DFT results

At the r2SCAN+rVV10 level, the reaction [C5H7O2]* + Mo(CO)6 → [C5H7O2]Mo(CO)5* + CO at a full inhibitor layer of acetylacetone (enol) (bound by Hacac + OH* → C5H7O2* + H2O; 3.6 per nm²), less one molecule per cell, on a-Al2O3 slab with 7.2 surface OH per nm² (1.11 nm² periodic slab model) (remark: one patch of a glass that a learned potential made; the slab has a lower form) shows a d(Mo–O) of the reacting pair at the TS of 2.74 Å and a d(Mo–C) of the reacting pair at the TS of 2.92 Å.